First-principles data

According to DD-RSH-CAM, Se vacancy in Ag2Ga2Se3S (space group C2) (site 4c at 0.24 0.24 0.27) has a (2+/0) level relative to the valence band maximum of 0.98 eV, a (2+/0) level's depth below the conduction band minimum of 1.12 eV, a (0/-) level relative to the valence band maximum of 1.67 eV, a (0/-) level's depth below the conduction band minimum of 0.44 eV, a (-/2-) level relative to the valence band maximum of 2.01 eV and a (-/2-) level's depth below the conduction band minimum of 0.09 eV.
According to DFT-HSE06, a missing Hf atom (v_Hf) in monoclinic HfO2 (remark: the host may rearrange around v_Hf(0); the host may rearrange around v_Hf(-1)) has a (0/-) level relative to the valence band maximum of 1.98 eV and a (0/-) level's depth below the conduction band minimum of 3.71 eV.
According to DFT-HSE06, Zr-site Sr (Sr_Zr) in baddeleyite (ZrO2) (remark: the host may rearrange around Sr_Zr(+2); the host may rearrange around Sr_Zr(0)) has a (2+/0) level relative to the valence band maximum of 0.35 eV and a (2+/0) level's depth below the conduction band minimum of 4.86 eV.
At the DFT-HSE06 level, a missing As atom (v_As) in ZB GaAs (remark: v_As can rearrange into a lower defect) shows a (3+/+) level relative to the valence band maximum of 0.07 eV, a (3+/+) level's depth below the conduction band minimum of 1.28 eV, a (+/-) level relative to the valence band maximum of 0.78 eV and a (+/-) level's depth below the conduction band minimum of 0.57 eV.
According to r2SCAN+rVV10 with HSE06 band edges, Tm-site Mg (Mg_Tm) in TmOI (space group P4/nmm, #129) (remark: further charges may be stable; 4f levels left out) has a (0/-) level relative to the valence band maximum of 0.70 eV and a (0/-) level's depth below the conduction band minimum of 3.57 eV.
According to DFT-HSE06, Se on Si's site in AgAlSiSe4 (space group I-4) has a (0/-) level relative to the valence band maximum of 1.63 eV, a (0/-) level's depth below the conduction band minimum of 1.31 eV, a (-/2-) level relative to the valence band maximum of 2.08 eV and a (-/2-) level's depth below the conduction band minimum of 0.86 eV.
At the r2SCAN+rVV10 with HSE06 band edges level, Ga-site Ni (Ni_Ga) in CaGa2Se4 (space group I422, #97) shows a (+/0) level relative to the valence band maximum of 0.16 eV, a (+/0) level's depth below the conduction band minimum of 2.47 eV, a (0/-) level relative to the valence band maximum of 0.94 eV, a (0/-) level's depth below the conduction band minimum of 1.68 eV, a (-/2-) level relative to the valence band maximum of 2.32 eV and a (-/2-) level's depth below the conduction band minimum of 0.31 eV.
According to DFT-HSE06, Ba-site Y (Y_Ba) in BaTe (space group P6_3/mmc, #194) (remark: further charges may be stable) has a (+/0) level relative to the valence band maximum of 1.88 eV and a (+/0) level's depth below the conduction band minimum of 0.13 eV.
According to r2SCAN with HSE06 band edges, a H interstitial (H_i) in Sr3O(CO4) (space group I4/mcm, #140) has a (+/-) level relative to the valence band maximum of 3.88 eV and a (+/-) level's depth below the conduction band minimum of 2.70 eV.
According to DFT-HSE06, a H interstitial (H_i) in Nb2OF8 (space group P2/c, #13) has a (+/0) level relative to the valence band maximum of 5.03 eV, a (+/0) level's depth below the conduction band minimum of 1.35 eV, a (0/-) level relative to the valence band maximum of 5.79 eV and a (0/-) level's depth below the conduction band minimum of 0.59 eV.
According to r2SCAN with HSE06 band edges, a Bi antisite on the Lu site (Bi_Lu) in LuBi(BO3)2 (space group R-3, #148) (remark: further charges may be stable) has a (0/4-) level relative to the valence band maximum of 3.84 eV and a (0/4-) level's depth below the conduction band minimum of 1.41 eV.
At the DFT-HSE06 level, Si-site Co (Co_Si) in 6H-SiC (on the 2b lattice site, (x, y, z) = (1/3, 2/3, 0.17)) shows a (+/0) level relative to the valence band maximum of 0.97 eV, a (+/0) level's depth below the conduction band minimum of 1.95 eV, a (0/-) level relative to the valence band maximum of 1.41 eV, a (0/-) level's depth below the conduction band minimum of 1.51 eV, a (-/2-) level relative to the valence band maximum of 1.94 eV and a (-/2-) level's depth below the conduction band minimum of 0.97 eV.